Calculated properties

Task: estimate the r²SCAN with semicore states result for an O atom (bonded to 2 In and 1 Ga at 1.83 to 2.21 Å) in amorphous mixed oxide of indium, gallium and zinc in the atomic proportions 1:1:2 (defect-free, quenched sample 6) (remark: such values missed their lab check; a learned potential made the glass).
Answer: ¹⁷O NMR quadrupolar coupling parameter C_Q 5.66 MHz

Task: estimate the HSE06 on r²SCAN geometries result for an O atom (bonded to 2 In and 1 Ga; 3.09 Å from the defect) at an O vacancy holding one H (charge +1; as H on metal; the missing O was bonded to 3 In and 1 Zn; nearest metals Zn at 1.8 Å, In at 2.2 Å, In at 2.3 Å, In at 2.5 Å and Zn at 3.0 Å) in amorphous InGaZnO4 (remark: such values missed their lab check; a learned potential made the glass).
Answer: ¹⁷O NMR quadrupolar coupling parameter C_Q 4.90 MHz

Q: What does HSE06 on r²SCAN geometries give for an O atom (bonded to 3 Ga; 2.95 Å from the defect) at an O vacancy holding two H (charge 0; as two H on metals; the missing O was bonded to 3 Ga; nearest metals Ga at 2.0 Å, Ga at 2.0 Å, Ga at 2.5 Å, Ga at 3.2 Å and Ga at 3.6 Å) in a-InGaO (In:Ga = 1:5) (remark: such values missed their lab check; a learned potential made the glass)?
A: The ¹⁷O NMR quadrupolar coupling parameter C_Q is 4.77 MHz.

Task: estimate the LAK on r²SCAN geometries result for an O atom (bonded to 2 In and 2 Zn; 3.11 Å from the defect) at interstitial H (charge -1; as a hydroxyl; nearest metals In at 2.5 Å, Zn at 2.7 Å, In at 2.8 Å, In at 2.8 Å and In at 3.1 Å) in amorphous mixed oxide of indium, gallium and zinc in the atomic proportions 2:1:3 (remark: such values missed their lab check; a learned potential made the glass; it may ionize in a larger cell; metals trap two of the electrons, and in HSE06 such forms are almost never as stable as charge +1; includes a lasting rearrangement of the glass).
Answer: ¹⁷O NMR quadrupolar coupling parameter C_Q -3.17 MHz